Calculated properties

Al(CH₃)₃ adsorbed on Ru(0001) already carrying 13.8 Al adatoms per square nanometre, simulation cell of 1.02 nm² in the surface plane
functional: rev-vdW-DF2
remark: this method missed its lab check on clean surfaces; an adsorbed state may be short-lived; it binds differently on the clean surface
weakening of adsorption relative to the clean surface (positive if weaker): 1.30 eV

SiH₃SiH₂ adsorbed on Mo(110) with a precoverage of 2.9 (CH₃)₃CN nm⁻², simulation cell of 1.75 nm² in the surface plane
functional: optB88-vdW//rev-vdW-DF2
remark: the same calculation in rev-vdW-DF2 missed its lab check on clean surfaces; an adsorbed state may be short-lived; the clean surface's cell may differ in width
weakening of adsorption relative to the clean surface (positive if weaker): 0.06 eV